Calculated properties

Calculations on an O atom (bonded to C and Ti, and to Ir of the surface; one of 3 alike) of intact adsorbed Ti(OMe)4 on uncovered (111) face of iridium (at a coverage of 0.98/nm²) with r2SCAN ΔSCF on r2SCAN+rVV10 geometries (remark: not checked against measurements) yield a core-level O 1s binding-energy shift (relative to O bonded to C and Ti in gaseous Ti(OMe)4, after adding the adsorbate-free surface's work function) of -0.46 eV, an initial-state part of the O 1s shift (relative to O bonded to C and Ti in gaseous Ti(OMe)4, after adding the adsorbate-free surface's work function) of 2.10 eV and a final-state (screening) part of the O 1s shift (relative to O bonded to C and Ti in gaseous Ti(OMe)4, after adding the adsorbate-free surface's work function) of -2.56 eV.
Calculations on Se on O's site in monoclinic HfO2 (P21/c) (charge -1, spin 1/2, on the O site with 3 Hf at a mean 2.08 Å, about C1 symmetry, nucleus: Se with 4 Hf at 2.45 to 2.96 Å and 3 O at 2.66 to 2.78 Å, part of the defect, 2.47 Å from the atom with the most spin) with PBEsol on HSE06 geometries (remark: the isotropic part lacks core polarization; in a test radical the isotropic part was over 25% off the all-electron value) yield an isotropic ⁷⁷Se hyperfine coupling a of -14.4 MHz and an axial ⁷⁷Se hyperfine coupling b (A∥ = a + 2b) of -1.40 MHz.
With B2GP-PLYP-D3(BJ)//ωB97X-D3(BJ), we obtain for gaseous NbCl5(NCMe) (name: (acetonitrile)pentachloroniobium) (remark: not checked against measurements) a vertical ionization energy of 10.14 eV, an adiabatic ionization energy of 9.29 eV, a vertical electron affinity of 2.15 eV and an anion vertical detachment energy (the anion is in loosely held pieces) of 3.60 eV.
With RPBE on rescaled r2SCAN geometries, we obtain for an isolated [001] nanowire with a diameter of 0.92 nm, made of HfSi2 (Cmcm, #63) (15 atoms/cell, cell formula Hf5Si10) (remark: this method missed its lab check on elements' work functions; partly reconstructed from the ideal cut) a work function of 4.21 eV.
With r2SCAN+rVV10, we obtain for a C atom (bonded to 2 H, N and C) of intact adsorbed (3-aminopropyl)triethoxysilane on hydroxylated monoclinic ZrO2(-111), with 4.5 bridging OH per nm² (coverage 0.75 per nm²) (remark: a bond of the surface opens) a shortest bond length C-H of 1.09 Å, a longest bond length C-H of 1.10 Å, a bond length C-N of 1.47 Å, a bond length C-C of 1.52 Å and a height above the adsorbate-free surface's top heavy atom of 1.9 Å.
Calculations on a Cl atom (in ClF2; bonded to 2 F, and to O of the surface) of reacted ClF3 (split into ClF2 (on O) and F (on Ti)) on bare anatase-phase TiO2 (101) substrate (at a coverage of 0.86/nm²) with HSE06 ΔSCF on r2SCAN+rVV10 geometries (remark: its lab check passed, but had no case like this; other products may be lower; less sure, as electrons probably drifted into a level that the hole pulls down) yield a core-level Cl 2p3/2 binding energy (from the vacuum level of the adsorbate-free surface, calibrated to one measured line) of 210.21 eV.
With ωB97M-V/SMD//B3LYP-D4, we obtain for the second transition state in the aqueous cleavage of the Si-H bond of SiH(NH2)2-H (a cluster model of hydrogen-rich nitride or polysilazane) by F⁻ (3 further explicit waters, etchant at 1 mol/L, associative path; at this point: Si-F forms) a Si-H Wiberg bond order (bond to the leaving group) of 0.81, an intrinsic atomic orbital charge on the central Si of 1.29 e, an intrinsic atomic orbital charge on the leaving H of -0.26 e and a Si-F Wiberg bond order (forming bond) of 0.16.
With optB86b-vdW, we obtain for bilayer GaS (parallel orientation) at sliding coordinate 0.5 (0 = AbbA BccB, 1 = AbbA CaaC) (biaxially strained by -4%, stacking written from the bottom layer up, anion sites capitalized) (remark: not checked against measurements) an energy relative to AbbA BccB stacking of 10.83 meV per unit cell and an interlayer spacing between the facing atomic planes of 3.266 Å.
With ωB97X-D3(BJ), we obtain for gaseous Sc(CH3O)Cp2 a dipole moment of 0.74 D.
Calculations on a surface Co atom (bonded to H and 9 Co, and to O of the adsorbate; 0.1 Å above the adsorbate-free surface's top heavy atom) beside the adsorbed product of the step OH* → O* + H* (earlier: OH is adsorbed alone) on uncovered (0001) face of cobalt (at a coverage of 1.19/nm²) with r2SCAN on r2SCAN+rVV10 geometries (remark: the product may have lower forms) yield a Bader charge of Co (ground state) of 0.33 e, a Bader charge of Co (with the core hole, counting its charge) of 0.16 e, a local spin moment of Co (ground state) of 1.86 μB and a local spin moment of Co (with the core hole) of 0.51 μB.
With binary-encounter-Bethe (BEB) theory on G0W0 levels//ωB97X-D3(BJ), we obtain for gaseous ZnCl(iPr-amd) (name: chloro(N,N'-diisopropylacetamidinato)zinc) (remark: not checked against measurements) a total electron-impact ionization cross section at 70 eV of 32.2 Å², a total electron-impact ionization cross section at 100 eV of 31.6 Å², a total electron-impact ionization cross section at 200 eV of 25.7 Å², a total electron-impact ionization cross section at 500 eV of 15.6 Å² and a total electron-impact ionization cross section at 1000 eV of 9.60 Å².
With r2SCAN meta-GGA, we obtain for interstitial Cl in amorphous Ga-Zn oxide (Ga:Zn = 1:5) (at a site where it rests at charge -1 as a chloride ion, with Cl bonded to Zn at 2.33 Å, Zn at 2.54 Å, Zn at 2.66 Å, Zn at 2.82 Å, Fermi level at the conduction band minimum, against ½Cl2) (remark: a learned potential made the glass; not checked against measurements; one site in one model; includes a lasting rearrangement of the glass) a formation energy (charge -1) of -1.38 eV.
Calculations on the gas-phase dissociative electron attachment e⁻ + SbMe2(NHtBu) → SbMe(NHtBu) + CH3⁻ with ωB97M-V//ωB97X-D3(BJ) (remark: not checked against measurements) yield a thermochemical threshold energy at 0 K of 2.39 eV.
With optB88-vdW//rev-vdW-DF2, we obtain for SiH2Cl2* on CsCl-structured RuSi(110), Ru/Si-terminated, precovered with 12.3 O nm⁻² (surface cell area 0.97 nm²) (remark: the same calculation in rev-vdW-DF2 missed its lab check on clean surfaces; the surface itself rearranges; it may split as it lands; an adsorbed state may be short-lived; the layer has a lower arrangement that the search missed; the search may have missed a lower arrangement of the layer; may include a further rebuilding of the surface; it binds differently on the clean surface) a change in adsorption energy from the clean surface (positive if weaker) of 0.96 eV.
With HSE06 hybrid DFT, we obtain for interstitial Cr (Cr_i) diffusion in theta-Al2O3 (path: the lowest for long-range travel along one line, charge 0) (remark: not checked against measurements) a migration barrier of 0.12 eV.
Calculations on an O vacancy (charge 0; 2.5 Å into the monoclinic HfO2 from the interface; nearest its centre are Hf at 2.0 Å, Hf at 2.2 Å and Hf at 2.2 Å) in a stack of monoclinic HfO2(001) slab supported on non-crystalline SiO2 with PBEsol on HSE06 geometries (remark: atoms' shifts narrowly missed their lab check; one small model of the interface) yield an initial-state O 1s binding-energy shift caused by the defect (mean over 2 atoms 2.6 Å from the defect's centre, the higher in value of 2 sorts there) of 0.17 eV, an initial-state O 1s binding-energy shift caused by the defect (one atom 2.9 Å from the defect's centre, the lower in value of 2 sorts there) of -0.04 eV, an initial-state O 1s binding-energy shift caused by the defect (one atom 2.9 Å from the defect's centre, the higher in value of 2 sorts there) of 0.02 eV, an initial-state O 1s binding-energy shift caused by the defect (one atom 3.1 Å from the defect's centre) of -0.01 eV, an initial-state O 1s binding-energy shift caused by the defect (mean over 2 atoms 3.4 Å from the defect's centre) of -0.04 eV and an initial-state O 1s binding-energy shift caused by the defect (one atom 3.7 Å from the defect's centre, the lower in value of 2 sorts there) of -0.04 eV.